First-principles data

Calculations on an O vacancy near the interface of SiO2 on the polar faces of 4H-SiC (model 3) (4.4 Å into the amorphous SiO2 from interface 2, the C face, (000-1), of 4H-SiC against SiO2, at a site bonded to 2 Si) with r2SCAN meta-GGA (remark: one site in one model; one charge is only metastable; the same calculation in HSE06 missed its lab check) yield a position of the +2/0 charge transition level relative to the valence-band maximum of 4H-SiC of -0.87 eV and a position of the +1/0 charge transition level relative to the valence-band maximum of 4H-SiC of -1.81 eV.
With r2SCAN meta-GGA, we obtain for interstitially incorporated O close to where the Al2O3 film meets the 4H-SiC(0001) substrate (5.0 Å deep on the 4H-SiC side of interface 2, C-face 4H-SiC(000-1)/Al2O3, 1 C + 2 Si bonds at q = +2, 3 Si bonds at q = -2) (remark: one site in one model; one charge is only metastable; involves a charge that breaks a bond of the interface's own; the same calculation in HSE06 missed its lab check) a position of the -1/-2 charge transition level relative to the valence-band maximum of 4H-SiC of 2.61 eV.